Compound & Case & Functional & Remark & Energy relative to the start at s = 0.36 Å [meV per 10-atom cell] & Energy relative to the start at s = 0.74 Å [meV per 10-atom cell] & Energy relative to the start at s = 1.05 Å [meV per 10-atom cell] & Energy relative to the start at s = 1.47 Å [meV per 10-atom cell] & Energy relative to the start at s = 1.69 Å [meV per 10-atom cell] & Energy relative to the start at s = 1.94 Å [meV per 10-atom cell] \\
\hline
a CuInP2S6-type monolayer of CuInP2Se6 & at -2% biaxial strain, uniform polarization reversal at fixed lattice, starting with the dipole pointing up, s is the path length over all atoms & r²SCAN+rVV10 & not checked against measurements & 20.8 & 40.3 & 45.0 & 59.2 & 56.0 & 46.7 \\